Formula	System	Method	Remark	log10 of the backward rate constant in site⁻¹ s⁻¹ at 300 °C and unit coverages
decomposition of HCOOH* to HCOO* + H* over Rh(111) in the presence of coadsorbed cyclopentadienyl (Cp) at 1.9 nm⁻²	1.57 nm² cell	harmonic transition-state theory on r2SCAN+rVV10//rev-vdW-DF2	the same calculation in rev-vdW-DF2 missed its lab check on clean surfaces' barriers; the slab's lower magnetic state isn't used	4.0